Computed values

ωB97M-V/C-PCM//B3LYP-D4 run on WO2(OH)–OWO2OH + H3O⁺(aq) (W–O acid hydrolysis, WO3 cluster model), explicit solvation by 3 extra waters, 1 molar etchant, hydrolytic mechanism (remark: this method missed its lab check; the metal has fewer neighbors than in many solids, so may react far more easily than its film; the metal may hold too few waters; ωB97M-V's barriers on metals are below measured ones; forms with a further bridge, which can be much lower, were left out) finished: ΔG‡(25 °C, largest rise from reactants or any earlier minimum) = 60.2 kJ/mol, log10 of the reaction rate per bond in 1/s from the Eyring equation at 25 °C with 1 M etchant = 2.2
r²SCAN-D4/SMD//B3LYP-D4 run on the aqueous cleavage of the Al-N bond of AlCl2(H2O)-NH2 (a cluster model of AlN) by water, 3 further explicit waters, in pure water, hydrolysis (remark: this method missed its lab check; the metal has fewer neighbors than in many solids, so may react far more easily than its film; the metal may hold too few waters; ωB97M-V's barriers on metals are below measured ones) finished: ΔG‡(25 °C, largest rise from reactants or any earlier minimum) = 35.4 kJ/mol, log10 of the per-bond transition state theory rate in s⁻¹ at 25 °C in pure H2O = 6.6
r²SCAN-D4/SMD//B3LYP-D4 run on breaking of the In-O bond in [In(OH)3-OSi(OH)3]⁻ (a model cluster for indium silicate) by HCl in aqueous solution, 3 additional explicit water molecules, 1 M preassociated etchant, incoming ligand binds to the metal first (remark: this method missed its lab check; the metal has fewer neighbors than in many solids, so may react far more easily than its film; the metal may hold too few waters; ωB97M-V's barriers on metals are below measured ones; forms with a further bridge, which can be much lower, were left out) finished: ΔG‡(25 °C, largest rise from reactants or any earlier minimum) = 19.2 kJ/mol, log₁₀(k_TST/s⁻¹) per bond (25 °C, [preassociated etchant] = 1 M) = 9.4
DLPNO-CCSD(T)/CBS//B3LYP-D4 plus ωB97M-V/SMD solvation run on reaction of HF with Ge(SiH3)(OH)2–SiH3 (model compound for SiGe) that cleaves the Ge–Si linkage in aqueous solution, +1 explicit H2O, [etchant] = 1 M, direct attack, no adduct formed (remark: this method missed its lab check; ωB97M-V's barriers for Ge and SiGe are far above those from measured etch rates) finished: ΔG‡(25 °C, largest rise from reactants or any earlier minimum) = 203.5 kJ/mol, log10 of the reaction rate per bond in 1/s from the Eyring equation at 25 °C with 1 M etchant = -22.9
r²SCAN-D4/SMD//B3LYP-D4 run on wet-etch step in which aqueous OH⁻ and N(CH3)4⁺ together break the Si-Ge bond of the SiGe model SiH2(OH)-GeH3, associative route in 1 M pre-associated etchant with 3 extra explicit solvent waters (remark: this method missed its lab check; ωB97M-V's barriers for Ge and SiGe are far above those from measured etch rates) finished: ΔG‡(25 °C, largest rise from reactants or any earlier minimum) = 52.7 kJ/mol, log₁₀(k_TST/s⁻¹) per bond (25 °C, [preassociated etchant] = 1 M) = 3.6
ωB97M-V/SMD//B3LYP-D4 run on aqueous cleavage of the Si-As bond of SiH2(OH)-AsH2 (a cluster model of arsenic-doped silicon) by water (helped by NH3), microsolvated by 3 extra waters, 1 mol/L etchant, associative route (remark: this method missed its lab check) finished: ΔG‡(25 °C, largest rise from reactants or any earlier minimum) = 52.9 kJ/mol, log10 of the reaction rate per bond in 1/s from the Eyring equation at 25 °C with 1 M etchant = 3.5, Eyring log(k2/M⁻¹ s⁻¹) per bond at 25 °C and infinite dilution = 3.5
LC-ωPBE-D3(BJ)/SMD//B3LYP-D4 run on Sn-O bond-breaking reaction in aqueous etching of Sn silicate by the F⁻ ion (cluster model Sn(OH)3-OSi(OH)3), 3 additional explicit H₂O, etchant at 1 mol L⁻¹, path starting with binding of the new group at the metal center (remark: this method missed its lab check; the metal has fewer neighbors than in many solids, so may react far more easily than its film; the metal may hold too few waters; ωB97M-V's barriers on metals are below measured ones; forms with a further bridge, which can be much lower, were left out) finished: ΔG‡(25 °C, largest rise from reactants or any earlier minimum) = 43.1 kJ/mol, log10 of the reaction rate per bond in 1/s from the Eyring equation at 25 °C with 1 M etchant = 5.2
r²SCAN-D4/SMD//B3LYP-D4 run on Si–Si bond rupture in aqueous medium with HF as the etching species (silicon represented by the cluster Si(OH)3–SiH2SiH3), microsolvated by 3 extra waters, 1 mol/L etchant, associative route (remark: this method missed its lab check) finished: ΔG‡(25 °C, largest rise from reactants or any earlier minimum) = 59.7 kJ/mol, log10 of the reaction rate per bond in 1/s from the Eyring equation at 25 °C with 1 M etchant = 2.3
ωB97M-V/C-PCM//B3LYP-D4 run on SiF3–OSiH3 + H3O⁺(aq) (Si–O acid hydrolysis, SiO2 cluster model), microsolvated by 4 extra waters, 1 mol/L etchant, associative route (remark: this method missed its lab check; probably too high, as the hydronium must stay beside the bond) finished: ΔG‡(25 °C, largest rise from reactants or any earlier minimum) = 68.6 kJ/mol, log10 of the reaction rate per bond in 1/s from the Eyring equation at 25 °C with 1 M etchant = 0.8
r²SCAN-D4/SMD//B3LYP-D4 run on aqueous cleavage of the Si-O bond of Si(CH3)2-O in the ring Si(CH3)2O(SiH2O) (a cluster model of a low-k organosilicate) by water, 3 additional explicit water molecules, pure water, associative mechanism (remark: this method missed its lab check) finished: ΔG‡(25 °C, largest rise from reactants or any earlier minimum) = 45.9 kJ/mol, log10 of the per-bond transition state theory rate in s⁻¹ at 25 °C in pure H2O = 4.7
LC-ωPBE-D3(BJ)/SMD//B3LYP-D4 run on combined attack of H3PO4(aq) and H3O⁺(aq) that cleaves the Si–N bond in silicon nitride modeled as the cluster Si(NHSiH3)F2-NHSiH3, associative route in 1 M pre-associated etchant with 3 extra explicit solvent waters (remark: this method missed its lab check; ωB97M-V's Si-N barriers are far below those from measured etch rates) finished: ΔG‡(25 °C, largest rise from reactants or any earlier minimum) = 50.6 kJ/mol, log₁₀(k_TST/s⁻¹) per bond (25 °C, [preassociated etchant] = 1 M) = 3.9
ωB97M-V/C-PCM//B3LYP-D4 run on the aqueous cleavage of the Si-N bond of Si(OSiH3)2(NH2)-NHSiH3 (a cluster model of silicon oxynitride) by OH⁻ with N(CH3)4⁺, 3 further explicit waters, etchant at 1 mol/L, its parts already together, associative path (remark: this method missed its lab check; probably overstates the barrier, as another protonated group would leave first; ωB97M-V's Si-N barriers are far below those from measured etch rates) finished: largest free energy barrier at 25 °C measured from the reactants or any preceding on- or off-pathway minimum = 45.6 kJ/mol, log₁₀(k_TST/s⁻¹) per bond (25 °C, [preassociated etchant] = 1 M) = 4.8
r²SCAN-D4/SMD//B3LYP-D4 run on Si–N bond cleavage in Si(CH3)2(NH2)-NHSiH3 (SiCN cluster model) by HF with HCl in aqueous solution, associative route in 1 M pre-associated etchant with 3 extra explicit solvent waters (remark: this method missed its lab check; ωB97M-V's Si-N barriers are far below those from measured etch rates) finished: ΔG‡(25 °C, largest rise from reactants or any earlier minimum) = 32.6 kJ/mol, log₁₀(k_TST/s⁻¹) per bond (25 °C, [preassociated etchant] = 1 M) = 7.1
ωB97M-V/SMD//B3LYP-D4 run on the aqueous cleavage of the Si-N bond of Si(OH)3-NHSiH3 (a cluster model of silicon nitride) by water, 2 further explicit waters, in pure water, an alternative to the lowest path found, associative path (remark: this method missed its lab check; ωB97M-V's Si-N barriers are far below those from measured etch rates) finished: ΔG‡(25 °C, largest rise from reactants or any earlier minimum) = 102.5 kJ/mol
ωB97M-V/C-PCM//B3LYP-D4 run on wet-chemical oxidation of SiGe by aqueous peracetic acid as modeled at the Si-H bond of the SiH(GeH3)(OH)-H cluster, 1 M etchant plus 3 more explicit water molecules, one-step oxidation channel, not the lowest channel identified (remark: this method missed its lab check; probably too high, as this functional overestimates saddles with a long O-O bond) finished: ΔG‡(25 °C, largest rise from reactants or any earlier minimum) = 135.9 kJ/mol
ωB97M-V/SMD//B3LYP-D4 run on acetic-acid-assisted wet-etch step in which water cleaves the Si-O bond of SiF3-OSiH3, a cluster representing SiO2, 3 additional explicit H₂O, etchant at 1 mol L⁻¹, alternative pathway (associative) rather than the lowest found (remark: this method missed its lab check; rough, as a constrained structure stands in for a saddle) finished: ΔG‡(25 °C, largest rise from reactants or any earlier minimum) = 29.4 kJ/mol
r²SCAN-D4/SMD//B3LYP-D4 run on reaction of HF with SiF3–N(CH3)2 (model compound for SiCN) that cleaves the Si–N linkage in aqueous solution, 3 additional explicit H₂O, etchant at 1 mol L⁻¹, alternative pathway (associative) rather than the lowest found (remark: this method missed its lab check; rough, as a constrained structure stands in for a saddle; ωB97M-V's Si-N barriers are far below those from measured etch rates) finished: ΔG‡(25 °C, largest rise from reactants or any earlier minimum) = 56.1 kJ/mol
PBE0-D3(BJ)/SMD//B3LYP-D4 run on aqueous cleavage of the Si-O bond of Si(OH)3-OSO2OH (a cluster model of SiO2 in sulfuric acid) by H3PO4 with H3O⁺, associative route in 1 M pre-associated etchant with 3 extra explicit solvent waters (remark: this method missed its lab check) finished: ΔG‡(25 °C, largest rise from reactants or any earlier minimum) = 48.0 kJ/mol, log₁₀(k_TST/s⁻¹) per bond (25 °C, [preassociated etchant] = 1 M) = 4.4
ωB97M-V/C-PCM//B3LYP-D4 run on H3PO4 etching step in water breaking the Si-O bond of SiF-O at a corner of the otherwise H-capped prism Si6O9, on the edge between its two triangles, a cluster model of SiO2, 3 additional explicit H₂O, etchant at 1 mol L⁻¹, alternative pathway (associative) rather than the lowest found (remark: this method missed its lab check) finished: ΔG‡(25 °C, largest rise from reactants or any earlier minimum) = 84.2 kJ/mol
LC-ωPBE-D3(BJ)/SMD//B3LYP-D4 run on reaction of the HF2⁻ anion with WO2(OH)–OWO2OH (model compound for WO3) that cleaves the W–O linkage in water, extra explicit H2O: 3, etchant: 1 mol/L, path: alternative to lowest found, mechanism: metal binds incoming group first (remark: this method missed its lab check; the metal has fewer neighbors than in many solids, so may react far more easily than its film; the metal may hold too few waters; ωB97M-V's barriers on metals are below measured ones; forms with a further bridge, which can be much lower, were left out) finished: ΔG‡(25 °C, largest rise from reactants or any earlier minimum) = 54.0 kJ/mol
ωB97M-V/C-PCM//B3LYP-D4 run on the aqueous cleavage of the Ge-Si bond of GeH(SiH3)2-SiH3 (a cluster model of SiGe) by OH⁻ with N(CH3)4⁺, 3 further explicit waters, etchant at 1 mol/L, its parts already together, an alternative to the lowest path found, associative path (remark: this method missed its lab check; the vibrations don't confirm a saddle; ωB97M-V's barriers for Ge and SiGe are far above those from measured etch rates) finished: ΔG‡(25 °C, largest rise from reactants or any earlier minimum) = 120.8 kJ/mol
DLPNO-CCSD(T)/CBS//B3LYP-D4 plus ωB97M-V/SMD solvation run on the aqueous cleavage of the Si-O bond of Si(OH)3-OH by water (helped by NH3), 3 further explicit waters, etchant at 1 mol/L, associative path (remark: this method missed its lab check) finished: ΔG‡(25 °C, largest rise from reactants or any earlier minimum) = 64.9 kJ/mol, log10 of the reaction rate per bond in 1/s from the Eyring equation at 25 °C with 1 M etchant = 1.4
LC-ωPBE-D3(BJ)/SMD//B3LYP-D4 run on aqueous-phase OH⁻ attack cleaving the Ti–N linkage of the TiF3-NHTi(OH)3 cluster representing an oxidized titanium nitride surface, explicit solvation by 3 extra waters, 1 molar etchant, hydrolytic mechanism (remark: this method missed its lab check; rough, as its top isn't a saddle; the metal has fewer neighbors than in many solids, so may react far more easily than its film; the metal may hold too few waters; ωB97M-V's barriers on metals are below measured ones; forms with a further bridge, which can be much lower, were left out) finished: ΔG‡(25 °C, largest rise from reactants or any earlier minimum) = 25.9 kJ/mol, log10 of the reaction rate per bond in 1/s from the Eyring equation at 25 °C with 1 M etchant = 8.3
PBE0-D3(BJ)/SMD//B3LYP-D4 run on aqueous cleavage of the Si-Ge bond of Si(OH)-Ge at a corner of a ten-atom cage cut from silicon and capped with H, as on a (111) face, with Si elsewhere (a cluster model of SiGe) by HF2⁻, microsolvated by 3 extra waters, 1 mol/L etchant, associative route (remark: this method missed its lab check; rough, as its top isn't a saddle; ωB97M-V's barriers for Ge and SiGe are far above those from measured etch rates) finished: ΔG‡(25 °C, largest rise from reactants or any earlier minimum) = 64.8 kJ/mol, log10 of the reaction rate per bond in 1/s from the Eyring equation at 25 °C with 1 M etchant = 1.4